Simulation summary

Formula	Space group	Case	Method	Remark	Result
aqueous reaction H3PO4 + Al(OH)2(NHAlF2(H2O))(H2O) → P(O)(OH)2(OAlF2(H2O)) + Al(OH)2(NH2)(H2O)	-	1 M in pure H2O, no dissociation, no explicit solvent waters	ωB97M-V/C-PCM//B3LYP-D4	checked against only a few measurements	Gibbs free energy of reaction at 25 °C -61.5 kJ/mol
hexagonal lanthana	P-3m1, No. 164	Ge_La–V_O center, charge 0, spin 1/2, on the O site with 4 La at a mean 2.39 Å, about Cs symmetry, nucleus: La with 7 O at 2.34 to 2.94 Å, 3.89 Å from the atom with the most spin, mean of 2 alike	DD-PBE0 on HSE06 geometries	this charge is never the stable one	net unpaired spin inside the atomic Voronoi polyhedron 0.015 electrons
α-cristobalite SiO2(101) surface with 4.9 single silanol groups/nm²	-	reaction O-H* + AlBr3 → O-AlBr2* + HBr (first ligand exchange), cell area 1.63 nm²	r²SCAN+rVV10	-	newly formed Al–O bond distance in the final state 1.71 angstrom
the reaction AlCl3* → AlCl2* + Cl* on Al/Sc-terminated Al3Sc(111) precovered with 10.3 Sc per nm²	-	1.16 nm² cell	rev-vdW-DF2	this method missed its lab check on clean surfaces' barriers; the program warned about an electronic state; an adsorbed state may be short-lived; it may split as it lands; the surface itself rearranges	intrinsic activation energy of the surface step, from the adsorbed reactant 0.19 eV
magnesium-doped tetragonal Hf0.5Zr0.5O2 (space group P42/nmc) with Mg on 3.12% of its cation sites and compensating vacancies on 1.56% of its O sites	-	film constrained in plane to the (001) net of the polar phase, biaxially strained by +1%, own lowest-energy orientation, alloy modeled by one Zr16Hf15MgO63 SQS	DFT-r2SCAN	the same calculation in r2SCAN+rVV10 missed its lab check; the tetragonal cell is distorted, and is tetragonal only on average	energy difference from the polar Pca2_1 film, E − E_film(Pca2_1) 44.8 meV per formula unit
freestanding (101)-oriented ZrO2 thin film 8 cation layers thick, cut from the ferroelectric orthorhombic Pca2_1 phase	-	polar axis [001], (1×2) surface cell of 74 Å² with 3 × (F⁻ adsorbed on the P+ surface, F substituted for O on the P− surface)	one-shot HSE06 on r²SCAN+rVV10 orbitals and geometries	not checked against measurements; the bare film is only metastable	ionisation energy minus that of the adsorbate-free film (taken from the bulk valence band edge, mean of both sides) 0.62 eV
aqueous Al–Sb cleavage intermediate of AlCl2(H2O)-SbH2 (cluster model for AlSb) with HBr as the attacking reagent	-	3 further explicit waters, etchant at 1 mol/L, its parts already together, direct path with no adduct; at this point: with the bond whole and no new group other than water on the metal	ωB97M-V/SMD//B3LYP-D4	-	Wiberg bond index (WBI) for the Al-Sb bond to the departing group 0.27; IAO partial charge of the central Al 1.15 e; q_IAO(leaving Sb) 0.44 e
bare Rh(111)	-	Co atom (bonded to N and 3 C) of intact adsorbed Co(CO)3(NO), coverage 1.01 per nm²	RPBE ΔSCF on r²SCAN+rVV10 geometries	its lab check passed, but had no case like this; its calibration, in a metal, may not carry over; at best metastable, as a reacted form is lower; less sure for a transition metal in a compound	EB(Co 2p3/2) (EF = 0, calibrated to one experimental line) 779.11 eV
an extra F atom in amorphous Cu50Ta50	-	in one cell, at the highest saddle of the easiest endless path, with nearby atoms Ta 2.12, Ta 2.17, Cu 2.27, Cu 2.32, Ta 2.34, Ta 2.66, Ta 2.72 Å away	DFT-r2SCAN	a learned potential made the glass	F Bader charge -0.85 e; approximate partial atomic volume of fluorine 9.0 Å3; max. host atom displacement (Cu moves most) 0.61 angstrom
Zr-substituted R3m InGaZnO4 (Zn-site fraction 4%, dopant density 4.9×10²⁰ cm⁻³)	-	Ga/Zn layer-ordered crystal, periodic neutral dopants, pristine r2SCAN cell, no SOC	TASK on r²SCAN geometries	the same calculation in HSE06 missed its lab check	c-axis optical effective mass of the undoped host at the same electron density in the rigid-band approximation 0.444 m_e; optical mass tensor component normal to c for undoped host bands rigidly filled to the same electron density 0.415 m_e
exchange reaction ZrCl4(g) + SiF4(g) → ZrCl3F(g) + SiClF3(g)	-	-	transition-state theory with Eckart tunneling on ωB97M-V//ωB97X-D3(BJ)	not checked against measurements; part of the path wasn't followed, so the barrier may be higher	log₁₀ reaction probability per collision (100 °C, high-pressure limit) -13.5; log₁₀ reaction probability per collision (200 °C, high-pressure limit) -11.6; log₁₀ reaction probability per collision (300 °C, high-pressure limit) -10.3; log₁₀ reaction probability per collision (400 °C, high-pressure limit) -9.4
the product complex of the gas-phase abstraction Ti(CH3)Cl3 + SiH3 → Ti(CH3)Cl2 + SiH3Cl	-	doublet	r²SCAN-D4//ωB97X-D3(BJ)	not checked against measurements	relative enthalpy ΔH at 298 K (isolated reactants taken as zero) -41.1 kJ/mol